First-principles data

Compound & Case & Method & Remark & Change in adsorption energy from the clean surface (positive if weaker) [eV] \\
\hline
MoF$_{5}$ on Mo(110) with 14.3 preadsorbed Zn atoms per nm² & slab cell with a surface area of 1.12 nm² & optB88-vdW//rev-vdW-DF2 & the same calculation in rev-vdW-DF2 missed its lab check on clean surfaces; an adsorbed state may be short-lived; it may split as it lands & 2.67 \\
Ni(CH$_{2}$CHCH$_{2}$)$_{2}$ on nickel-terminated δ-Ni$_{2}$Si(100) (axes b < a < c) with a pre-existing SiCl coverage of 8.6 per nm² & slab cell with a surface area of 1.05 nm² & RPBE//rev-vdW-DF2 & the same calculation in rev-vdW-DF2 missed its lab check on clean surfaces; the layer has a lower arrangement that the search missed; the clean surface was searched harder than the layer; it binds differently on the clean surface & 1.55 \\
CH3OH adsorbed on Ir(111) precovered with 2.5 Me-amd per nm² & 1.61 nm² cell, Me-amd: N,N'-dimethylacetamidinate & r2SCAN+rVV10//rev-vdW-DF2 & the same calculation in rev-vdW-DF2 missed its lab check on clean surfaces; the clean surface's cell may differ in width; it binds differently on the clean surface & 0.14 \\
Si$_{2}$H$_{6}$ adsorbed on a silicon-terminated NbSi$_{2}$(10$\bar{1}$2) slab precovered with 6.5 bromine atoms per nm² & slab cell with a surface area of 1.53 nm² & r2SCAN+rVV10//rev-vdW-DF2 & the same calculation in rev-vdW-DF2 missed its lab check on clean surfaces; the surface itself rearranges; an adsorbed state may be short-lived; it may split as it lands; it binds differently on the clean surface & 0.66 \\